DFT results

According to harmonic transition-state theory on optB88-vdW//rev-vdW-DF2, the reaction Ni(CH2CHCH2)* + H* → Ni* + CH3CHCH2* on Al/Ni-terminated NiAl(110) (remark: the same calculation in rev-vdW-DF2 missed its lab check on barriers; the saddle is only one stage's, and another may be higher; DFT didn't follow the whole path) has a log10 of the forward rate constant in s⁻¹ (200 °C, per site at unit coverages) of -0.5, a log10 of the forward rate constant in s⁻¹ (300 °C, per site at unit coverages) of 1.7, a log10 of the forward rate constant in s⁻¹ (400 °C, per site at unit coverages) of 3.2 and a log10 of the backward rate constant in s⁻¹ (300 °C, per site at unit coverages) of 8.7. According to harmonic transition-state theory on RPBE//rev-vdW-DF2, the reaction Mo(CH2CHCH2)Cp(CO)* → Mo(CH2CHCH2)(CO)* + (Cp)* on Mo(111) (remark: DFT didn't follow the whole path) has a log10 of the forward rate constant in s⁻¹ (200 °C) of 10.2, a log10 of the forward rate constant in s⁻¹ (300 °C) of 10.8, a log10 of the forward rate constant in s⁻¹ (400 °C) of 11.3 and a log10 of the backward rate constant in s⁻¹ (300 °C, per site at unit coverages) of 2.7. According to harmonic transition-state theory on rev-vdW-DF2, the reaction CH2NH* → CHNH* + H* on Si-terminated NiSi2(111) (remark: this method missed its lab check on barriers) has a log10 of the forward rate constant in s⁻¹ (200 °C) of 4.2, a log10 of the forward rate constant in s⁻¹ (300 °C) of 5.7, a log10 of the forward rate constant in s⁻¹ (400 °C) of 6.7, a log10 of the backward rate constant in s⁻¹ (300 °C, per site at unit coverages) of 8.6 and a log10 of the reaction probability per collision from the gas (300 °C) of -0.2. According to harmonic transition-state theory on rev-vdW-DF2, the decomposition of chemisorbed or physisorbed IrI3 to surface-bound IrI2 and I on Al/Ir-terminated IrAl(110) (remark: this method missed its lab check on barriers) has a log10 of the forward rate constant in s⁻¹ (200 °C) of 11.6, a log10 of the forward rate constant in s⁻¹ (300 °C) of 11.7, a log10 of the forward rate constant in s⁻¹ (400 °C) of 11.8 and a log10 of the backward rate constant in s⁻¹ (300 °C, per site at unit coverages) of 8.4.